LC-ωPBE-D3(BJ)/SMD//B3LYP-D4 predicts that the silicon nitride wet-etch step in which two HF molecules cleave the Si-N bond of the model cluster Si(OH)F$_{2}$-NHSiH$_{3}$ in water (3 extra explicit H2O, [preassociated etchant] = 1 M, associative mechanism) (remark: this method missed its lab check; the change with temperature is unreliable; ωB97M-V's Si-N barriers are far below those from measured etch rates) has a log10 of the pseudo-first-order Eyring rate constant per bond in s⁻¹ at 80 °C and 1 mol/L preassociated etchant of 5.3.
DFT-r2SCAN predicts that O vacancy near the amorphous HfO$_{2}$/amorphous Al$_{2}$O$_{3}$ interface (in the amorphous HfO$_{2}$, 5.5 Å away from interface 1) (remark: one site in one model; the glass itself may hold the carrier; a lower structure may be missing; the same calculation in HSE06 missed its lab check) has a (+2/0) charge transition level above the VBM of amorphous HfO$_{2}$ of 3.57 eV.
DFT-HSE06 gives Os replacing one Pd atom in isolated 1L pentagonal PdSe$_{2}$ (remark: such sites, shapes and spins missed their lab check) a net spin magnetic moment (q = +1) of 3 μB, an Os–Se bond length to the nearest neighbor (q = +1) of 2.42 Å, a net Bader charge of Os in the +1 charge state of 0.63 e, a net spin magnetic moment (q = 0) of 2 μB, an Os–Se bond length to the nearest neighbor (q = 0) of 2.41 Å and a net Bader charge of Os in the 0 charge state of 0.49 e.
DFT-r2SCAN gives an additional lithium atom in the amorphous Ni$_{55}$W$_{45}$ matrix (optimized from starting points in the largest free-volume pockets, avg. over sites) (remark: this method missed its lab check; a learned potential made the glass; other atoms move most in some hops; some hops end in hardly any well; single hops understate the barrier to diffusion) a lowest single-hop migration barrier of 1.65 eV.